compound  space group  functional  result
intermetallic Sc₃Ir₂Au  P4/mmm  r2SCAN meta-GGA  average Bader volume of Sc 10.0 Å³; average Bader volume of Ir 24.7 Å³; average Bader volume of Au 25.7 Å³
Sc₂Pt₂Ga₃Si (scandium platinum gallium silicide)  Cm  r2SCAN meta-GGA  average Bader volume of Sc 11.2 Å³; average Bader volume of Pt 23.9 Å³; average Bader volume of Ga 15.7 Å³; average Bader volume of Si 14.9 Å³
Gd2Zr2O7  C2/m  r2SCAN meta-GGA  average Bader volume of Gd 15.8 Å³; average Bader volume of Zr 11.9 Å³; average Bader volume of O 18.5 Å³
intermetallic YRh₂Sn  P6₃/mmc  r2SCAN meta-GGA  average Bader volume of Y 14.8 Å³; average Bader volume of Rh 21.1 Å³; average Bader volume of Sn 20.4 Å³
Ba2NiRhBi4  Amm2  r2SCAN+rVV10  average Bader volume of Ba 28.3 Å³; average Bader volume of Ni 17.2 Å³; average Bader volume of Rh 23.0 Å³; average Bader volume of Bi 33.8 Å³
intermetallic TaRh₈  I4/mmm  r2SCAN meta-GGA  average Bader volume of Ta 11.6 Å³; average Bader volume of Rh 14.4 Å³
ScIrSi (scandium iridium silicide)  Pnma  r2SCAN meta-GGA  average Bader volume of Sc 10.3 Å³; average Bader volume of Ir 24.0 Å³; average Bader volume of Si 13.4 Å³
intermetallic W₂Rh₉Zn  P4/mmm  r2SCAN meta-GGA  average Bader volume of W 12.8 Å³; average Bader volume of Rh 14.6 Å³; average Bader volume of Zn 10.8 Å³
intermetallic LiRuIn₂  Fm3̄m  r2SCAN meta-GGA  average Bader volume of Li 3.4 Å³; average Bader volume of Ru 22.6 Å³; average Bader volume of In 20.8 Å³
Na3Cr2ZrTe6  C2/m  r2SCAN+rVV10  average Bader volume of Na 10.0 Å³; average Bader volume of Cr 13.1 Å³; average Bader volume of Zr 15.2 Å³; average Bader volume of Te 42.4 Å³
intermetallic Fe₄Pt₅Zn  P4/mmm  r2SCAN meta-GGA  average Bader volume of Fe 10.0 Å³; average Bader volume of Pt 17.8 Å³; average Bader volume of Zn 10.2 Å³
intermetallic BaSrCa₂Ni  P4/mmm  r2SCAN meta-GGA  average Bader volume of Ba 38.0 Å³; average Bader volume of Sr 52.2 Å³; average Bader volume of Ca 27.7 Å³; average Bader volume of Ni 55.0 Å³